Calculated properties

rev-vdW-DF2 run on CH₃CH(CH₃)CH₃ on the (10-15) surface of ruthenium (remark: this method missed its lab check on binding energies) finished: G_ads (harmonic), 10 Pa, 200 °C = 0.41 eV, G_ads (harmonic), 10 Pa, 300 °C = 0.65 eV, G_ads (harmonic), 10 Pa, 400 °C = 0.88 eV
rev-vdW-DF2 run on SiHCl3 adsorbed on Ni-terminated δ-Ni2Si(100) (axes b < a < c) (remark: this method missed its lab check on binding energies; some starts fell apart, so it may be short-lived) finished: G_ads (harmonic), 10 Pa, 200 °C = -0.33 eV, G_ads (harmonic), 10 Pa, 300 °C = -0.08 eV, G_ads (harmonic), 10 Pa, 400 °C = 0.17 eV
rev-vdW-DF2 run on CH₃CN adsorbed on the Al/Co-terminated CoAl(110) surface (remark: this method missed its lab check on binding energies) finished: G_ads (harmonic), 10 Pa, 200 °C = -0.88 eV, G_ads (harmonic), 10 Pa, 300 °C = -0.62 eV, G_ads (harmonic), 10 Pa, 400 °C = -0.36 eV
rev-vdW-DF2 run on N(CH₃)₃ adsorbed on the Al/Ni-terminated NiAl(110) surface (remark: this method missed its lab check on binding energies) finished: G_ads (harmonic), 10 Pa, 200 °C = 0.28 eV, G_ads (harmonic), 10 Pa, 300 °C = 0.53 eV, G_ads (harmonic), 10 Pa, 400 °C = 0.78 eV
r²SCAN+rVV10//rev-vdW-DF2 run on SiBr₃I adsorbed on the silicon-terminated (021) face of the C49 polymorph of TiSi₂ (a axis shortest, b axis longest) (remark: the same calculation in rev-vdW-DF2 missed its lab check on binding energies) finished: G_ads (harmonic), 10 Pa, 200 °C = 0.82 eV, G_ads (harmonic), 10 Pa, 300 °C = 1.07 eV, G_ads (harmonic), 10 Pa, 400 °C = 1.33 eV
r²SCAN+rVV10//rev-vdW-DF2 run on TiCl₃ adsorbed on the N/Ti-terminated TiN(100) surface (remark: the same calculation in rev-vdW-DF2 missed its lab check on binding energies) finished: G_ads (harmonic), 10 Pa, 200 °C = -2.16 eV, G_ads (harmonic), 10 Pa, 300 °C = -1.88 eV, G_ads (harmonic), 10 Pa, 400 °C = -1.60 eV
optB88-vdW//rev-vdW-DF2 run on SiCl2I2 adsorbed on Si-terminated PtSi(011) (axes b < a < c) (remark: the same calculation in rev-vdW-DF2 missed its lab check on binding energies; a pose with a barely broken bond is lower; some starts fell apart, so it may be short-lived) finished: G_ads (harmonic), 10 Pa, 200 °C = 0.62 eV, G_ads (harmonic), 10 Pa, 300 °C = 0.89 eV, G_ads (harmonic), 10 Pa, 400 °C = 1.15 eV
RPBE//rev-vdW-DF2 run on CH3NH2 adsorbed on Ir(111) (remark: the same calculation in rev-vdW-DF2 missed its lab check on binding energies) finished: G_ads (harmonic), 10 Pa, 200 °C = 0.55 eV, G_ads (harmonic), 10 Pa, 300 °C = 0.80 eV, G_ads (harmonic), 10 Pa, 400 °C = 1.05 eV